Calculated properties

Sc4FeCo3 [I4/mmm] | HSE06 (remark: doubtful: it includes the strain energy of another functional's geometry) | formation energy -0.06 eV/atom
monoclinic BeCdZn₂S₄ [Cm, No. 8] | r2SCAN | formation energy -0.94 eV/atom
trigonal Ti₂V₄W₃ [P3̄m1, No. 164] | HSE06 (remark: doubtful: it includes the strain energy of another functional's geometry) | formation energy 0.01 eV/atom
monoclinic ScSbSeTe₂ [C2/m, No. 12], freestanding sheet, 1 layer thick | MS1 (remark: doubtful: it includes the strain energy of another functional's geometry) | formation energy -0.84 eV/atom
monoclinic Ca₂MgTl₄Al₂ [C2/m, No. 12] | r2SCAN | formation energy -0.18 eV/atom
tetragonal ordered Zr₀.₅Ti₀.₅Pd [P4/mmm, No. 123] | r2SCAN | formation energy -0.58 eV/atom
monoclinic RhIr₂Te₆ [C2/m, No. 12] | r2SCAN | formation energy -0.38 eV/atom
tetragonal Li₄Al₃GaSe₈ [I4̄m2, No. 119] | PET-MAD-S 1.6 (machine-learned potential) | formation energy -1.20 eV/atom
monoclinic W₂ReS₅Se [Cm, No. 8], freestanding sheet, 1 layer thick | rev-vdW-DF2 | formation energy -0.64 eV/atom
cubic MoNi₅ [F4̄3m, No. 216] | MACE-MPA-0 (machine-learned potential) | formation energy 0.02 eV/atom
Hf3Zr5Au8In4 [Amm2] | r2SCAN | formation energy -0.58 eV/atom
orthorhombic Pt₄Zn₂InGa [Amm2, No. 38] | PET-OMAD-S (machine-learned potential) | formation energy -0.49 eV/atom
rhombohedral Sr₂SbBr [R3̄m, No. 166] | HSE06 | formation energy -1.63 eV/atom
triclinic BiTaO₄ [P1̄, No. 2] | PBEsol | formation energy -2.29 eV/atom
tetragonal Pt₈Si [I4/mmm, No. 139] | PBEsol | formation energy -0.17 eV/atom
rhombohedral Na₂TcI₆ [R3̄, No. 148] | r2SCAN+rVV10 | formation energy -0.89 eV/atom
orthorhombic Mg₂HgZn₂Te₅ [Imm2, No. 44] | SOGGA (remark: doubtful: it includes the strain energy of another functional's geometry) | formation energy -0.44 eV/atom
rhombohedral ZrAuCuNi₃ [R3m, No. 160] | PBEsol | formation energy -0.44 eV/atom
monoclinic ordered AlAs₀.₅Sb₀.₅ [Pm, No. 6] | MS-B86bl | formation energy -0.32 eV/atom
orthorhombic Pd₁₄BiPbAs₄ [Cmmm, No. 65] | MACE-MPA-0 (machine-learned potential) | formation energy -0.34 eV/atom
triclinic Cu₃AgCd₂Ge₂Se₄Te₄ [P1, No. 1] | r2SCAN | formation energy -0.30 eV/atom
orthorhombic Rh₅NiAl₆ [Immm, No. 71] | r2SCAN (remark: doubtful: it includes the strain energy of another functional's geometry) | formation energy -1.07 eV/atom
Nb2TeSe5 [Pm] | rev-vdW-DF2 | formation energy -0.61 eV/atom
orthorhombic ordered Cd₀.₅Zn₀.₅O [Cmc2₁, No. 36] | r2SCAN | formation energy -1.37 eV/atom
rhombohedral La₂ZnPtO₆ [R3̄, No. 148] | HSE06 | formation energy -2.29 eV/atom
monoclinic Ba₃Mg₂As₄ [C2/m, No. 12] | HSE06 (remark: doubtful: it includes the strain energy of another functional's geometry) | formation energy -1.16 eV/atom
K2CdSbH [P21/m] | rMS-RPBEl (remark: doubtful: it includes the strain energy of another functional's geometry) | formation energy -0.30 eV/atom
trigonal Hf₃GeCN [P3̄m1, No. 164] | PET-OMAD-S (machine-learned potential) | formation energy -1.22 eV/atom
tetragonal Ti₂FePt [P4/mmm, No. 123] | mBEEF (remark: doubtful: it includes the strain energy of another functional's geometry) | formation energy -0.65 eV/atom
monoclinic K₄NiO₄ [C2/m, No. 12] | r2SCAN | formation energy -1.28 eV/atom
monoclinic Y₅W₂S₁₂ [C2/m, No. 12] | PBEsol | formation energy -1.57 eV/atom
rhombohedral GeSb₂Se₂Te₂ [R3̄m, No. 166] | r2SCAN | formation energy 0.00 eV/atom